When cubic CaZrO3 [No. 221] is calculated with DFT-HSE06 (remark: without LO-TO splitting), the top optical phonon is 608 cm-1. We ran DFT-PBEsol on GaAl6P4As3 [No. 160] ((11-20) biaxial strain, ε = +1%) (remark: without LO-TO splitting) and found that its top optical phonon is 452 cm-1. When Cu3PSe4 [No. 215] is calculated with PET-MAD-S 1.6 (machine-learned potential) (remark: without LO-TO splitting), the top optical phonon is 325 cm-1. We ran DFT (LDA) on TiTe2 [No. 166] (remark: without LO-TO splitting) and found that its top optical phonon is 276 cm-1. We ran DFT-r2SCAN on K2YO6Br [No. 225] (remark: without LO-TO splitting) and found that its top optical phonon is 739 cm-1. When LaInSe2 [P21/m] is calculated with DFT-PBEsol (remark: without LO-TO splitting), the top optical phonon is 189 cm-1. When HfNbSi2C4 [P3m1] (-1.5% biaxial strain in the (0001) plane) is calculated with DFT-PBEsol (remark: without LO-TO splitting), the top optical phonon is 812 cm-1. We ran DFT-HSE06 on Hf3TiPd2 [P4mm] (remark: without LO-TO splitting) and found that its top optical phonon is 260 cm-1. When MgCuPdAu [No. 47] is calculated with DFT-HSE06 (remark: without LO-TO splitting), the top optical phonon is 266 cm-1. We ran DFT-PBEsol on HfNiSi2 [No. 129] (remark: without LO-TO splitting) and found that its top optical phonon is 389 cm-1. When AuCd-type NbPt (+0.8% uniaxial strain parallel to [001]) is calculated with DFT-PBEsol (remark: without LO-TO splitting), the top optical phonon is 211 cm-1. We ran GAM on Pb2AlTaO6 [No. 225] (remark: without LO-TO splitting) and found that its top optical phonon is 763 cm-1. We ran rVV10 on HfZrS2Te2 [P-3m1] (remark: without LO-TO splitting) and found that its top optical phonon is 296 cm-1. We ran HSE12 on Pb2CuS3 [No. 71] (remark: without LO-TO splitting) and found that its top optical phonon is 322 cm-1. When spinel CdIn2O4 [Fd-3m] is calculated with vdW-DF-cx (remark: without LO-TO splitting), the top optical phonon is 584 cm-1. When Zr2P2S [No. 139] is calculated with DFT-PBEsol (remark: without LO-TO splitting), the top optical phonon is 413 cm-1.